DFT results

Within DFT-r2SCAN, δ-titanium nitride (+2.4% [001]/[110] shear strain) is found to have a dimensionless electron–phonon coupling λ$_{el}$-ph of 0.754 and an electron MFP at room temperature of 3.773 nm. Within optPBE-vdW, Zr4TiGa in P4/mmm is found to have a DOS within ~0.4 eV of E$_F$ of 1.244 states/eV per atom. Within DFT-PBEsol, TiTa$_2$C$_2$ in #71 is found to have a DOS within ~0.2 eV of E$_F$ of 0.473 states/eV per atom, an isotropic shear modulus μ (Hill approximation) of 127.2 GPa, a VRH-averaged elastic modulus E of 322.7 GPa, a direction-averaged Drude plasma frequency of 4.463 eV, an orientationally averaged ρλ figure of merit of 12.27 10⁻¹⁶ Ω m² and a ν (Hill average) of 0.268. Within DFT-r2SCAN, BiSbOSe$_2$ in #36 is found to have a ΔH$_f$ of -0.58 eV per atom. SrSe$_3$ in #7 was studied in DFT-r2SCAN (remark: doubtful), where its static ε$_r$ equals 11.1. Within SevenNet-0 (machine-learned potential), In$_3$NAs$_2$ in #156 (uniaxial [0001] strain of +3%, laterally clamped) is found to have a ΔE vs. the undeformed cell of 5.265 meV per atom and a uniaxial normal stress (compression negative) of 2.272 GPa. Cd$_3$S$_2$Se in #71 (at 1.5 GPa) was studied in CHGNet 0.3.0 (machine-learned potential), where its mean atomic volume equals 21.3 Å³/atom. TaVSi$_2$As$_2$ in #99 was studied in DFT-HSE06, where its DOS within ~0.2 eV of E$_F$ equals 0.182 states/eV per atom, its isotropic shear modulus μ (Hill approximation) equals 119.9 GPa, its VRH-averaged elastic modulus E equals 291.7 GPa, its C11 equals 325.9 GPa, its C12 equals 92.15 GPa and its C13 equals 82.61 GPa. Rb$_2$PdOSe in #44 was studied in DFT-PBEsol (remark: doubtful: differences from other cells or methods may come from unequal k-meshes, smearings or other settings), where its ⟨ε$_∞$⟩ equals 5.537. HgTa2O6 in Imm2 was studied in GAM, where its mean atomic volume equals 13.6 Å³/atom. Within AM05, Pb5S2Se2Te in R3m (+1% uniaxial strain along [0001]) is found to have a mean atomic volume of 28.4 Å³/atom. Lu$_2$GeMoO$_8$ in #82 (cell parameters taken from La$_2$GeMoO$_8$) was studied in DFT-HSE06, where its calculated band gap equals 3.66 eV. Within DFT-r2SCAN, VMoSb4 in Cm (remark: without LO-TO splitting) is found to have a highest Γ-point phonon frequency of 277 1/cm. Within PET-OMAD-S (machine-learned potential), V$_3$Mo$_2$Rh in #123 is found to have a mean atomic volume of 13.8 Å³/atom. CuHg$_2$AlSe$_4$ in #82 was studied in ωB97X, where its mean atomic volume equals 25.6 Å³/atom. Within DFT (LDA), Ag$_4$Si in #65 is found to have a calculated band gap of 0.00 eV.